DFT results

formula, symmetry, case, functional, remark, result
Ni3In, P63/mmc, "Ag substituting for Ni, 16.7% Ag", r2SCAN, -, a 5.416 angstrom; cell length c 4.288 angstrom; average nearest-neighbor distance at the 12-coordinate dopant site 2.682 angstrom; ΔV/V (per-atom volumes) 6.645 %
Zn3Ga2Se6, R3, "neutral Ga vacancy (site 2 of 2), 44-atom cell, from the pure elements", r²SCAN+D4, -, formation energy E_f 4.64 eV
TiMo2RuN4, #164, "S_N (next to 3 Mo and 3 Ru), 1 in 16", PBEsol, -, electronic DOS in a window of about ±0.4 eV centered on the Fermi energy 0.600 states/eV per atom
Ga5N2P3, #44, "(100) surface, 3.6 Å film", LDA, -, electron affinity (EA) 3.80 eV
MoCoP, #62, -, HISS, -, electronic DOS in a window of about ±0.4 eV centered on the Fermi energy 0.267 states/eV per atom
BaMg2Ti2O7, #35, -, rigid-ion Morse (force field), -, B_0 126 GPa
InNiBi, #216, -, MACE-MPA-0 (machine-learned potential), without LO-TO splitting, ω_max(Γ) 129 cm-1
8H-CdI2, P3m1, "S substituting for I (site 2 of 8), 1 in 24", r²SCAN+D3(BJ), -, total magnetic moment per cell 1 μB; maximum spin magnetic moment on a single atom 0.602 μB
Cd3SeTe2, #9, "(010) surface, 13.5 Å film", HSE06, -, E_surf 0.27 J/m^2
TiMoSe4, #12, "two-dimensional structure, 2 layers", HSE03, -, electronic DOS in a window of about ±0.2 eV centered on the Fermi energy 0.377 states/eV per atom
Ni7PdAu6Al2, #5, -, EAM (force field), -, B_0 127 GPa
CsRbMgCrH6, #156, -, HSE06, -, density 2.943 g/cc; mean nearest-neighbour distance 2.065 angstrom; a 6.244 angstrom; cell length c 5.025 angstrom; mean separation ⟨d⟩ between cesium and its 18 closest neighbors 3.435 angstrom; mean separation ⟨d⟩ between rubidium and its 18 closest neighbors 3.442 angstrom
Ti2CoIn, #12, -, r2SCAN, -, electronic DOS in a window of about ±0.2 eV centered on the Fermi energy 0.812 states/eV per atom
TiAu4, #12, "As_Au, 1 in 24", r2SCAN, -, electronic DOS in a window of about ±0.4 eV centered on the Fermi energy 0.547 states/eV per atom
Al6AsSb5, Pmm2, "neutral As-on-Al antisite (site 4 of 4), 48-atom cell, from the pure elements", PET-OMat-S (machine-learned potential), -, formation energy E_f 1.29 eV
Au5Cu, #65, "(100) surface, 9.8 Å film", r2SCAN, -, calculated energy band gap 0.00 eV